| crystal | symmetry | theory | unscreened free-electron (Drude) plasma energy [eV] | minimum Drude plasma frequency over polarization directions [eV] | lowest plasmon energy [eV] | solar absorptance of an opaque sample [%] | daylight transmittance of a 10 nm film [%] | width of the photon-energy range with hyperbolic dispersion [eV] |
|---|---|---|---|---|---|---|---|---|
| tetragonal BaCuAlGe₂ | I4̄m2 | r²SCAN | 2.82 | 2.47 | 13.07 | 47 | 24 | 0.00 |